Calculated properties

Compound & System & Method & Remark & Quadrupole coupling C_Q of ¹⁷O [MHz] \\
\hline
a-InGaZnO$_{4}$ cooled at a rate of 3 × 10¹² K/s & O atom (bonded to 1 In and 2 Ga; to 2 In and 1 Ga without the defect; 1.63 Å from the defect) at interstitial H (charge -1; as a hydroxyl; nearest metals Ga at 2.2 Å, In at 2.5 Å, Zn at 2.6 Å, Ga at 2.7 Å and Ga at 2.8 Å) & HSE06 on r2SCAN geometries & such values missed their lab check; a learned potential made the glass; it may ionize in a larger cell; metals trap two of the electrons, and in HSE06 such forms are almost never as stable as charge +1; includes a lasting rearrangement of the glass & -4.17 \\